Computed values

Si on Hf's site near the interface of amorphous HfO2 on amorphous SiO2, 0.3 Å into the amorphous HfO2 from interface 2, at a site bonded to 7 O / HSE (remark: one site in one model; not converged with the cell's size; this method missed its lab check) / effective correlation energy U_eff at charge state 0 4.76 eV / effective correlation energy U_eff at charge state -1 -0.72 eV
the transition state of the gas-phase ligand exchange Ti(CH3)Br3 + Al(CH3)3 → Ti(CH3)2Br2 + Al(CH3)2Br, singlet path, step 2 of 2 / ωB97X-D3(BJ) / aluminum–bromine distance for the bond that the reaction forms 2.33 angstrom / Al–Br Mayer BO (bond made in the reaction) 0.83
zinc-blende gallium monoarsenide (#216), Se_As–v_As, net magnetization 1 μB (q = +1), 0 μB (q = 0) / r²SCAN (remark: one charge is never the lowest (negative U); one vibration describes it poorly; from an extrapolated curve; such values missed their lab check) / mean number of phonons emitted (Huang–Rhys factor) on relaxing in charge state +1 from the charge 0 geometry 45
monoclinic ZrO2 (P21/c), C on O's site next to Si on Zr's site, charge +1, spin 1/2, on the O site with 4 Zr at a mean 2.21 Å, about C1 symmetry, nucleus: Si with 3 O at 1.64 to 1.67 Å and 1 C at 1.86 Å, part of the defect, 1.86 Å from the atom with the most spin / r2SCAN on HSE06 geometries (remark: this charge is never the stable one) / site spin magnetisation (Voronoi-cell integration) 0.023 electrons
amorphous TiSi2O6, reaction Ti-O + NH3 → Ti-NH2 + H-O of one molecule with one Ti-O bond, at one 1.82 Å bond picked for a low transition state, with the attacked Ti bonded to 6 O, and the leaving O to 1 Si and 1 Ti at an angle of 140° to the bond, at the transition state / r2SCAN+rVV10 (remark: a learned potential made the glass; other bonds change too; the attacked bond doesn't fully break) / magnitude of the imaginary frequency with all other glass atoms fixed 440 cm-1 / separation between the Ti under attack and the departing O 2.05 angstrom / d(Ti–N) between the attacked atom and the N from the molecule 2.28 angstrom / distance between the N of the molecule and the transferred H 1.51 angstrom / r(leaving O···transferred H) 1.08 angstrom
molybdenum monophosphide (#187), Zn_P, Δμ_i ≤ 0 and vacancy E_f ≥ 0 as the only bounds on the rich limits, no limits from other compounds / PBEsol on r2SCAN geometries (remark: not checked against measurements) / Zn impurity formation energy in the Mo-rich limit, referenced to bulk Zn 0.72 eV / Zn impurity formation energy in the P-rich limit, referenced to bulk Zn 2.24 eV
strained H:Si(001)-2×1 (ε_∥ = −3.0%), neutral In atom on Si's site, 2.22 nm² surface cell / r2SCAN+rVV10 / Hirshfeld charge of the In atom (in the sixth atomic layer) 0.09 e / Hirshfeld charge of the In atom (in the ninth atomic layer) 0.09 e / Hirshfeld charge of the In atom (in the top atomic layer, without that site's H) 0.22 e
the reaction Ti(cyclo[CCHCHCHCH])(CH3)2(Cp)* → Ti(CH3)2(Cp)* + cyclo[CCHCHCHCH]* on Si/Ti-terminated Ti5Si3(0001) / harmonic transition-state theory on optB88-vdW//rev-vdW-DF2 (remark: the same calculation in rev-vdW-DF2 missed its lab check on barriers; the program warned about an electronic state; an adsorbate's ring lies on the surface, and has nearly left its metal) / log10 k_fwd (s⁻¹) at 200 °C 0.2 / log10 k_fwd (s⁻¹) at 300 °C 2.5 / log10 k_fwd (s⁻¹) at 400 °C 4.1
vacancy on an O site with F incorporated, near the interface of SiO2 on Si(001) (structure model 3), within non-crystalline SiO2, 0.4 Å from interface no. 1 / r²SCAN (remark: one site in one model; the passivant doesn't stay bonded at the defect; its rebonding leaves an atom further out short of a bond; its depth differs with its charge; the same calculation in HSE06 missed its lab check) / trap energy E_T − E_V for the +1/0 transition, referenced to the Si valence band 0.13 eV
a regular Si atom (as a self-trapping site) near the interface of HfO2/nitrided SiO2 on Si(001), 2.9 Å into the amorphous SiO2 from interface 3, the second interface of SiO2 with HfO2, at a site bonded to 4 O / r²SCAN (remark: one site in one model; shallow levels aren't counted) / single stable charge state over the full range of E_F in the Si gap 0.00 e
a Si vacancy with added 3 H near the interface of SiO2 on Si0.75Ge0.25(001) strained to Si, 3.5 Å into the Si0.75Ge0.25 from interface 1 / r²SCAN (remark: one site in one model; a nearby site is lower; a lower state of another sort isn't counted; includes a wider rearrangement of the stack; not checked against measurements) / passivation energy referenced to molecular H2 (negative = exothermic, E_F at mid-gap of Si0.75Ge0.25) -2.08 eV
luzonite Ga3AlAs4 (P-43m), Be on Al's site, an ordered alloy / r2SCAN with HSE06 band edges + a hydrogenic model with r2SCAN's band mass (remark: this method missed its lab check) / trap level E_t − E_v (-/0) 0.04 eV / trap depth E_c − E_t (-/0) 1.63 eV
TaN(001)/a-SiO2/TaN(001) stack with 4.0 extra O atoms per nm², added O atom (bonded to 5 Ta at 2.18 to 2.59 Å; in the electrode's outer plane) at O on N's site (in the electrode's outer plane) in a stack / LAK ΔSCF on r2SCAN geometries (remark: atoms' shifts narrowly missed their lab check; one small model of the interface; the shift's zero is unsure by a few tenths of an eV) / O 1s CLS vs. the mean BE 3–5.5 Å from the metal in defect-free a-SiO2 -1.44 eV
the aqueous cleavage of the Si-C bond of Si(OH)F2-CH2SiH3 (a cluster model of SiC or SiCO) by H3PO4, 3 further explicit waters, etchant at 1 mol/L, associative path / ωB97M-V/SMD//B3LYP-D4 (remark: this method missed its lab check) / activation free energy at 25 °C (largest rise from the reactants or any earlier minimum) 164.0 kJ/mol / log₁₀(k_TST/s⁻¹) per bond (25 °C, [etchant] = 1 M) -15.9 / log_10 of the second-order transition-state theory rate constant per bond in M⁻¹ s⁻¹ (25 °C, dilute limit) -15.9
ZrO2 in the monoclinic P21/c phase, Y substituting on 6.25% of cation sites and Cl on 3.12% of anion sites, σ = 0, single SQS configuration, Zr30Y2O62Cl2 / GGA-PBEsol (remark: not checked against measurements) / energy relative to the polar o-phase (Pca2_1) -56.1 meV per formula unit
surface-hydroxylated m-HfO2(-111) (2.3 OH_t and 2.3 OH_br per nm²), N atom (in C12H30N4W; bonded to C and W, and to Hf of the surface) of reacted W(NtBu)2(NMe2)2 (turned into C12H31N4OW (with OH from the slab, on Hf and O)), coverage 0.57 × 10¹⁴ cm⁻² / HSE06 ΔSCF on r2SCAN+rVV10 geometries (remark: its lab check passed, but had no case like this; other products may be lower) / E_B(N 1s) (adsorbate-free surface E_vac = 0, calibrated to one experimental line) 401.87 eV
near-interfacial V_O defect with one H atom added, a-Al2O3 on a-SiO2, within non-crystalline SiO2, 1.7 Å from interface no. 1 / r²SCAN (remark: one site in one model; not checked against measurements) / reaction energy for defect passivation using H2 molecules as source or sink of atoms, Fermi level at the middle of the amorphous Al2O3 band gap (exothermic negative) -1.16 eV
4H-carborundum, B_Si–Mg_Si, 4H polytype, charge 0, spin 3/2, on the quasi-cubic site of Si and the quasi-cubic site of Si, about C1 symmetry, nucleus: C with 1 B at 1.67 Å, 2 Si at 1.88 to 1.89 Å and 1 Mg at 2.12 Å, with the most spin / HSE (remark: the ground state is unsure) / principal ¹³C hyperfine coupling constant of smallest magnitude 1.96 MHz / intermediate-magnitude principal value of the ¹³C hyperfine tensor 2.94 MHz / principal ¹³C hyperfine coupling constant of largest magnitude 53.0 MHz / core polarisation term of the ¹³C isotropic HFCC -20.6 MHz
aqueous oxidation of the Si-H bond of Si(CH3)3-H (a cluster model of hydrogen-rich SiC or SiCO) by HO2⁻, 3 additional explicit water molecules, 1 M etchant, stepwise oxidation / r2SCAN-D4/SMD//B3LYP-D4 (remark: this method missed its lab check) / activation free energy at 25 °C (largest rise from the reactants or any earlier minimum) 101.1 kJ/mol / log₁₀(k_TST/s⁻¹) per bond (25 °C, [etchant] = 1 M) -4.9
(100) face of bare copper, ordered monolayer of the sulfonic acid C4H10O3S (R-SO3H → RSO3* + ½ H2, R = butyl), 5.26 molecules per square nanometre, with 2 in the computational cell / rev-vdW-DF2 (remark: this kind of calculation missed its lab check; such tilts were far too large) / average tail tilt angle from the surface normal 27 °
Sn/Pt(111) (single adatom, B step, triangular microfacet) / transition-state theory on r2SCAN+rVV10 with PBEsol's prefactor (remark: this method missed its lab check on barriers; the slab's magnetism may be an artefact; the prefactor is assumed, and may be tenfold off) / exchange-mediated step-descent rate per path, 25 °C 2.4 s⁻¹ / exchange-mediated step-descent rate per path, 100 °C 580 s⁻¹ / exchange-mediated step-descent rate per path, 250 °C 310000 s⁻¹ / exchange-mediated step-descent rate per path, 400 °C 9.9e+06 s⁻¹
boron monoarsenide (#216), biaxial tension, ε_xx = ε_yy, σ_zz = 0, z ⊥ (111) / r²SCAN / length of the most stretched B–As bond at 22% biaxial strain 2.464 angstrom / length of the most stretched B–As bond at 24% biaxial strain 2.501 angstrom
hexagonal germanium(IV) oxide, Al_Ge–Al_Ge, charge -1, spin 1/2, about C1 symmetry, nucleus: Ge with 4 O at 1.71 to 1.76 Å, 3.97 Å from the atom with the most spin / HSE (remark: the isotropic part lacks core polarization) / isotropic hyperfine coupling A_iso of the ⁷³Ge nucleus 1.27 MHz / ⁷³Ge dipolar hyperfine constant T (A∥ = a_iso + 2T) -0.08 MHz
zinc-blende boron monophosphide, La_B, +1 charge state, 1 unpaired spin, La displaced from the lattice site on relaxation, without phonon-carrier scattering / r2SCAN + T-matrix and Boltzmann transport (remark: this method missed its lab check on dopants that give free carriers; leaves out scattering by the defect's spin or reorientation; rough, as its electronic state depends on the k-points; rough, as an atom is too loosely held to be harmonic) / lattice heat conductivity for 1 × 10¹⁷ defects per cubic centimetre at room temperature 467 W/(m·K) / κ_L at room temperature with 1 × 10¹⁸ defects/cm³ 431 W/(m·K) / 300 K lattice thermal conductivity at a defect density of 1E19 cm-3 287 W/(m·K) / lattice heat conductivity for 1 × 10²⁰ defects per cubic centimetre at room temperature 94.5 W/(m·K)
zinc-blende Si0.5Ge0.5, Au_Si, an ordered alloy, charge +1, spin 1, about C1 symmetry, nucleus: Si with 4 Ge at 2.38 to 2.41 Å, 3.96 Å from the atom with the most spin, mean of 2 alike / PBEsol on HSE06 geometries (remark: the ground state is unsure; the isotropic part lacks core polarization) / isotropic hyperfine interaction with the ²⁹Si nucleus -5.43 MHz / ²⁹Si anisotropic hyperfine parameter b (with A∥ = a + 2b) -1.82 MHz
MoCl5 adsorbed on low-cristobalite SiO2(101) with a surface Si–CH3 density of 4.9 nm⁻², coverage 0.61 per nm², reacted: split into MoCH3Cl4 (with CH3 from the surface, unbound) and Cl (on Si), 1 Mo-Cl bond opened / RPBE-D3//r2SCAN+rVV10 (remark: not checked against measurements; other products may be lower) / adsorption energy with surface reaction, referenced to the gas-phase molecule (exothermic negative) -0.38 eV
diamond-cubic germanium, Al_Ge–S_Ge, at the measured lattice, charge 0, spin 1/2, about C3v symmetry, nucleus: Ge with 4 Ge at 2.45 Å, 7.92 Å from the atom with the most spin, mean of 6 alike / r2SCAN on HSE06 geometries (remark: the cell is far too small for this state; sensitive to the k-mesh) / site spin magnetisation (Voronoi-cell integration) 0.009 electrons
ordered In0.25Al0.75P (#215), vanadium at the Al position, ordered phase of the alloy / r²SCAN / N_unpaired (q = +1) 1 / N_unpaired (q = 0) 2 / N_unpaired (q = -1) 3 / m_loc(V), q = +1, PAW-sphere projection 1.18 μ_B / m_loc(V), q = 0, PAW-sphere projection 1.88 μ_B / m_loc(V), q = -1, PAW-sphere projection 2.35 μ_B
B-ditantalum pentoxide, Br_O, 4e position, CN = 2 (Ta), average neighbour distance 1.91 Å / r2SCAN with HSE06 band edges (remark: this method missed its lab check on levels) / ZPL (e⁻ capture at q = +2) 3.90 eV / E_rel (e⁻ capture at q = +2) 0.83 eV / mean energy of the phonons coupled to electron capture by a center of charge +2 54 meV / lower bound on the Huang–Rhys factor S for electron capture in charge state +2 15.5 / classical nonradiative multiphonon (NMP) barrier for electron capture in charge state +2 2.82 eV / emission linewidth at room temperature for electron capture by the +2 charge state 0.56 eV
gaseous P(CF3)2, name: bis(trifluoromethyl)phosphorus / G0W0@ωB97X-D3(BJ)//ωB97X-D3(BJ) (remark: not checked against measurements) / electron binding energy of occupied level 13, numbered downward from the highest with degenerate levels taken together 22.2 eV / electron binding energy of occupied level 14, numbered downward from the highest with degenerate levels taken together 24.0 eV / electron binding energy of occupied level 15, numbered downward from the highest with degenerate levels taken together 24.7 eV / electron binding energy of occupied level 16, numbered downward from the highest with degenerate levels taken together 24.8 eV / electron binding energy of occupied level 17, numbered downward from the highest with degenerate levels taken together 38.6 eV / electron binding energy of occupied level 19, numbered downward from the highest with degenerate levels taken together 41.2 eV
an extra S atom in amorphous Ru50Ta50, in one cell, at the highest saddle of the easiest endless path, with nearby atoms Ru 2.30, Ta 2.32, Ta 2.34, Ta 2.41, Ru 2.64, Ta 2.66, Ta 2.89 Å away / r²SCAN (remark: a learned potential made the glass; no mode is imaginary here, as the unstable one also moves the host) / S vibrational frequency (frozen host, lowest of three modes) 145 cm-1 / median of the three sulfur vibration frequencies in the frozen-host approximation 350 cm-1 / vibration frequency of the stiffest of the three sulfur modes in a static host 465 cm-1
Si(100)-(2×1), with one H on each dimer atom, reaction Si-H* + SiH3Me → Si-SiH2Me* + H2 (ligand exchange on a hydrogen-ended surface), 1.18 nm² cell / transition-state theory on r2SCAN+rVV10 (remark: not checked against measurements; a lower path may exist) / log_10 r for barrier crossing from the gas phase (r in s⁻¹ per unoccupied site, p = 1 Torr, T = 100 °C) -27.4 / log_10 r for barrier crossing from the gas phase (r in s⁻¹ per unoccupied site, p = 1 Torr, T = 200 °C) -21.2 / log_10 r for barrier crossing from the gas phase (r in s⁻¹ per unoccupied site, p = 1 Torr, T = 300 °C) -17.0 / log_10 r for barrier crossing from the gas phase (r in s⁻¹ per unoccupied site, p = 1 Torr, T = 400 °C) -14.1 / log10 of the first-order rate constant in s⁻¹ for barrier crossing from the adsorbed state at 100 °C -20.3 / log10 of the first-order rate constant in s⁻¹ for barrier crossing from the adsorbed state at 200 °C -13.6